Computed values

Formula  Symmetry  Case  Method  Remark  Result  lab value
zirconium nickel phosphide (Zr2NiP2)  P63/mmc, no. 194  (11-20) surface, 5.6 Å film  r2SCAN  -  density of states within about 0.2 eV of the Fermi level 0.539 states/eV per atom  -
calcium lanthanum selenide (CaLa3Se4)  Pm-3m, no. 221  neutral Se(Ca) center, 32-atom cell, from the pure elements  r2SCAN+D3(BJ)-ATM  doubtful: it includes the strain energy of another functional's geometry  defect formation energy 0.85 eV  -
Sc2SbTe(11-20) surface  P63/mmc, no. 194  10.2 Å film  HSE06  -  computed band gap 0.00 eV  -
niobium cobalt arsenide (NbCoAs)  Pnma, no. 62  (010) surface, 7.4 Å film  r2SCAN  -  density of states within about 0.2 eV of the Fermi level 0.844 states/eV per atom  -
lanthanum cobaltite(100) surface  Pnma, no. 62  8.0 Å film  HSE06  doubtful  electron affinity 5.37 eV  -
orthorhombic dicobalt silicide  -  -  PBEsol  -  energy of formation -0.54 eV per atom  formation enthalpy -114 kJ/mol (298 K)
cesium tantalum iodide (Cs2TaI6)  Fm-3m, no. 225  S(I) center, 1 in 24  r2SCAN  -  density of states within about 0.4 eV of the Fermi level 0.665 states/eV per atom  -
lanthanum iron tin oxide (La2FeSnO6)  R-3, no. 148  -  PET-OMat-S (machine-learned potential)  not the ground state; without LO-TO splitting  top optical phonon 586 cm⁻¹  -